Task: estimate the r²SCAN result for the (110) surface of HfO2 [C2/m] (8.9 Å film).
Answer: ionization potential 7.5 eV

Q: What does sX-LDA give for the (0 1 0) surface of monoclinic KGeF₃ [P2₁/m] (11.2 Å thick)?
A: The ionization potential is 6.8 eV.

Q: What does PBEsol+D3 give for a sheet of BiIn2SbTe6 [Pm] (2 layers) (remark: doubtful)?
A: The ionization potential is 4.6 eV.

Q: What does HSE06+D3 give for a sheet of RhTeBr [C2/m] (3 layers)?
A: The ionization potential is 5.9 eV.

Task: estimate the PBEsol result for the (0 1 0) surface of orthorhombic YScInN₃ [Pmmn] (9.4 Å thick).
Answer: ionization potential 3.9 eV

Q: What does HSE12 give for the (0 1 0) surface of monoclinic Ba₃WO₆ [C2/m] (6.1 Å thick)?
A: The ionization potential is 5.4 eV.

Q: What does r²SCAN give for the (11-20) surface of Pb4CdS3Se2 [R3m] (8.3 Å film)?
A: The ionization potential is 5.0 eV.

Task: estimate the HSEsol result for Cl incorporated on the O sublattice (ClO) in a sheet of NiO₂ (1 out of 24) (remark: doubtful).
Answer: ionization potential 8.2 eV

Q: What does r2SCAN+rVV10 give for the (0 1 0) surface of monoclinic CaLaCuTe₃ [P2₁/m] (4.3 Å thick)?
A: The ionization potential is 5.2 eV.

Q: What does PBEsol+D3(BJ) give for the (11-20) surface of rhombohedral CdZn₄S₂Te₃ [R3m] (8.3 Å thick)?
A: The ionization potential is 5.5 eV.

Task: estimate the rev-vdW-DF2 result for the (1 1 0) surface of monoclinic BaAgSbSe₃ [P2₁/m] (11.3 Å thick).
Answer: ionization potential 4.5 eV

Task: estimate the PBEsol result for the (1 0 0) surface of β-KBH₄ (4.6 Å thick).
Answer: ionization potential 6.6 eV

Task: estimate the HSE06 result for the (110) surface of RbCuC2 [P4/mmm] (9.5 Å film).
Answer: ionization potential 5.2 eV

Task: estimate the LDA result for a sheet of δ-GaSe [P63mc] (3 layers).
Answer: ionization potential 5.3 eV
As measured, GaSe (phase not stated) has an ionisation energy of 5.4 eV.

Task: estimate the HSE06 result for the (11-20) surface of SrRhF6 [R-3m] (7.2 Å film).
Answer: ionization potential 9.2 eV

Q: What does MS-PBEl give for a sheet of PdSeO₃?
A: The ionization potential is 4.8 eV.

Task: estimate the PBEsol result for the (11-20) surface of trigonal Rb₂LiIrH₆ [P-3m1] (11.8 Å thick).
Answer: ionization potential 4.1 eV

Task: estimate the r2SCAN+rVV10 result for the (0 1 0) surface of orthorhombic ScTaCo₂Bi₂ [Pmn2₁] (8.6 Å thick).
Answer: ionization potential 4.3 eV

Task: estimate the HSE06 result for the (11-20) surface of trigonal CsLiSnCl₆ [P312] (9.8 Å thick).
Answer: ionization potential 7.4 eV

Q: What does HSE06 give for the (11-20) surface of hexagonal Y₄SnC₂Bi [P-6m2] (3.6 Å thick)?
A: The ionization potential is 2.7 eV.

Q: What does HISS give for a (11-20) film of Rb₂K₂BeAs₂ (about 8 Å thick, orientation given in the ordered crystal's axes, with magnesium in place of the outermost beryllium)?
A: The ionization potential is 3.3 eV.

Task: estimate the r2SCAN+rVV10 result for the (1 0 0) surface of cristobalite-type GeO₂ [P4₁2₁2] (7.5 Å thick).
Answer: ionization potential 7.7 eV

Q: What does r²SCAN give for the (1 1 0) surface of tetragonal YScIn₂N₄ [P4mm] (7.0 Å thick)?
A: The ionization potential is 3.9 eV.

Task: estimate the HSE06 result for the (1 0 0) surface of tetragonal AlHfNbO₆ [P4₂nm] (4.7 Å thick).
Answer: ionization potential 8.7 eV